Simulation summary

crystal	space group	functional	result
YCr<sub>2</sub>O<sub>6</sub>	P-31m	r²SCAN+U	occupation n_4d per Y atom 1.0; Y 4d-band center vs. E<sub>F</sub> (occupied states) -3.85 eV; occupation n_3d per Cr atom 3.9; Cr 3d-band center vs. E<sub>F</sub> (occupied states) -3.59 eV; occupation n_2p per O atom 4.8; O 2p-band center vs. E<sub>F</sub> (occupied states) -3.36 eV
RhBe	Pm-3m	r²SCAN	ε′(633 nm) -11; ε″(633 nm) 6.3
RuCuZn<sub>4</sub>	Cmmm	r²SCAN	ε″ (interband, 0.5 eV) 60; ε″ (interband, 0.75 eV) 22; ε″ (interband, 1 eV) 11; ε″ (interband, 1.25 eV) 10; ε″ (interband, 1.5 eV) 16; ε″ (interband, 2 eV) 15
AcNbVO<sub>6</sub>	C2	r²SCAN+U shifted to the HSE06 gap	n<sub>∞</sub> 2.08; high-frequency dielectric constant 4.32; optical constant n at 589 nm 2.14; long-wavelength Δn 0.168; optical anisotropy Δn (589 nm) 0.192; Abbe number 24